Calculated properties

With LDA, we obtain for monoclinic (P21/c) HfO2 with Al on 3.12% of the cation sites, Gd on 3.12% of the cation sites and compensating vacancies on 1.56% of the O sites (stress-free, one quasi-random Hf30AlGdO63 cell) (remark: not checked against measurements) an average high-frequency dielectric constant ε∞ of 4.91. Calculations on Gd-doped tetragonal (P42/nmc) HfO2 with Gd on 6.25% of cation sites and compensating vacancies on 1.56% of O sites (in-plane lattice fixed to the polar phase's (111) plane at +2% biaxial strain, most stable orientation of this phase, one Hf30Gd2O63 special quasirandom structure) with r²SCAN+rVV10 (remark: not checked against measurements; the tetragonal cell is distorted, and is tetragonal only on average) yield an average high-frequency dielectric constant ε∞ of 4.66. With LDA, we obtain for polar orthorhombic (Pca21) ZrO2 with Ta on 6.25% of the cation sites and N on 3.12% of the anion sites (no applied stress, one SQS realization with cell contents Zr30Ta2O62N2) (remark: not checked against measurements) an average high-frequency dielectric constant ε∞ of 5.69. With LDA, we obtain for polar orthorhombic (Pca21) HfO2 with Sc on 6.25% of the cation sites and F on 3.12% of the anion sites (no applied stress, one SQS realization with cell contents Hf30Sc2O62F2) (remark: not checked against measurements) an average high-frequency dielectric constant ε∞ of 5.08. With r²SCAN+rVV10, we obtain for Ca-doped tetragonal (P42/nmc) ZrO2 with Ca on 3.12% of cation sites and compensating vacancies on 1.56% of O sites (no applied stress, one SQS realization with cell contents Zr31CaO63) (remark: not checked against measurements) an average high-frequency dielectric constant ε∞ of 5.04. With r²SCAN+rVV10, we obtain for polar orthorhombic (Pca21) HfO2 with Al on 12.5% of the cation sites and compensating vacancies on 3.12% of the O sites (stress-free, one quasi-random Hf28Al4O62 cell) (remark: not checked against measurements; a more distorted form of the stress-free polar phase is lower) an average high-frequency dielectric constant ε∞ of 4.50. Calculations on polar orthorhombic (Pca21) HfO2 with Al on 12.5% of the cation sites and compensating vacancies on 3.12% of the O sites, with the dopants filling adjacent cation planes in turn, normal to the polar phase's b axis (stress-free, Hf28Al4O62 cell) with r2SCAN (remark: not checked against measurements) yield an average high-frequency dielectric constant ε∞ of 4.49. With r2SCAN, we obtain for tetragonal (P42/nmc) HfO2 with Sc on 6.25% of the cation sites and compensating vacancies on 1.56% of the O sites (clamped to the polar phase's (111) plane at +1% biaxial strain, in its own lowest orientation, one quasi-random Hf30Sc2O63 cell) (remark: not checked against measurements; the tetragonal cell is distorted, and is tetragonal only on average) an average high-frequency dielectric constant ε∞ of 4.66. Calculations on B-doped tetragonal (P42/nmc) HfO2 with B on 12.5% of cation sites and compensating vacancies on 3.12% of O sites (no applied stress, one SQS realization with cell contents Hf28B4O62) with r²SCAN+rVV10 (remark: not checked against measurements; the tetragonal cell is distorted, and is tetragonal only on average; the cell is held, and may deform if free) yield an average high-frequency dielectric constant ε∞ of 4.55. With r2SCAN, we obtain for polar orthorhombic (space group No. 29) HfO2 co-substituted with Al (6.25% of cation sites) and Ti (3.12% of cation sites) plus compensating O-site vacancies (1.56% of O sites) (no applied stress, one SQS realization with cell contents Hf29Al2TiO63) (remark: not checked against measurements) an average high-frequency dielectric constant ε∞ of 4.65. Calculations on monoclinic (P21/c) HfO2 with La on 3.12% of the cation sites, Sc on 3.12% of the cation sites and compensating vacancies on 1.56% of the O sites (stress-free, one quasi-random Hf30LaScO63 cell) with PBEsol (remark: not checked against measurements) yield an average high-frequency dielectric constant ε∞ of 4.94. Calculations on the P21/c monoclinic phase of ZrO2 with Co dopants at 9.38% of cation sites and charge-neutralizing O vacancies at 4.69% of sites (no applied stress, one SQS realization with cell contents Zr29Co3O61) with r²SCAN+rVV10 (remark: not checked against measurements) yield an average high-frequency dielectric constant ε∞ of 4.82. Calculations on P21/c-phase Hf0.5Zr0.5O2 with 6.25% of the cation sites taken by V and 3.12% of the anion sites taken by N (no applied stress, one SQS realization with cell contents Hf15Zr15V2O62N2) with r2SCAN (remark: not checked against measurements) yield an average high-frequency dielectric constant ε∞ of 4.89. With r2SCAN, we obtain for t-phase HfO2 (space group P42/nmc) (epitaxially strained to the (011) plane of the polar phase at -3% biaxial strain, in its own lowest-energy orientation) (remark: not checked against measurements; the tetragonal cell is distorted, and is tetragonal only on average) an average high-frequency dielectric constant ε∞ of 4.50. With LDA, we obtain for Pr-doped tetragonal (P42/nmc) HfO2 with Pr on 6.25% of cation sites and compensating vacancies on 1.56% of O sites (no applied stress, one SQS realization with cell contents Hf30Pr2O63) (remark: not checked against measurements; the tetragonal cell is distorted, and is tetragonal only on average; the cell is held, and may deform if free) an average high-frequency dielectric constant ε∞ of 5.13. Calculations on polar orthorhombic (Pca21) ZrO2 with N on 3.12% of the anion sites and H on 3.12% of the anion sites (σ = 0, Zr32O60N2H2 supercell) with PBEsol (remark: not checked against measurements) yield an average high-frequency dielectric constant ε∞ of 5.67.